DFT results

1. TiSi(210) slab with one Sb atom substituted at the Si site 0.7 Å below its Si/Ti-terminated surface, axes b < c < a: r2SCAN+rVV10 on rescaled rev-vdW-DF2 geometries (remark: the same calculation in rev-vdW-DF2 missed its lab check on pure metals) substitution energy of Sb for Si (Sb referenced to gas-phase SbH3 minus 3/2 H2, Si to solid Si) -0.79 eV, E_segr from a like site at 5.0 Å depth to this site (negative if exothermic) -1.33 eV
2. Ta in place of one Ti atom 4.6 Å below the Si/Ti-terminated C54-TiSi2(131) surface, axes a < b < c: rev-vdW-DF2 (remark: this method missed its lab check on pure metals) Ta-for-Ti substitution energy vs. solid tantalum and titanium 0.23 eV
3. Ag_Ni in FM Ni(100) (site depth 3.4 Å): BEEF-vdW on rescaled rev-vdW-DF2 geometries (remark: the same calculation in rev-vdW-DF2 missed its lab check on pure metals) Ag-for-Ni substitutional energy E_subst (reference states: pure solid Ag, pure ferromagnetic solid Ni) 1.17 eV, E_segr from a like site at 5.2 Å depth to this site (negative if exothermic) 0.00 eV
4. Ni substituting for one Si atom in the outermost layer of the Mo/Si-terminated tetragonal MoSi2(110) surface: BEEF-vdW on rescaled rev-vdW-DF2 geometries (remark: the same calculation in rev-vdW-DF2 missed its lab check on pure metals) substitutional formation energy referenced to ferromagnetic solid Ni and to solid Si 0.07 eV, E_segr from a like site at 4.5 Å depth to this site (negative if exothermic) -1.68 eV